DFT results

Formula; Space group; Case; Theory; Result
(11-20)-oriented Zr3C surface; R-3m; 4.9-Å-thick slab; PBEsol; density of states within about 0.2 eV of the Fermi level 1.296 states/eV per atom
Sc4ZrPd5; P4/mmm; -; SG4; density of states within about 0.2 eV of the Fermi level 0.790 states/eV per atom
(11-20)-oriented Au2InSn surface; R3m; 7.9-Å-thick slab; HSE06; density of states within about 0.2 eV of the Fermi level 0.311 states/eV per atom
Sc2ZrCo3; P4/mmm; (101) surface, 11.8 Å film; HSE06; "density of states within about 0.2 eV of the Fermi level 0.352 states/eV per atom; spin polarisation near the Fermi level 25.72 %; largest spin moment on one atom 1.641 μB"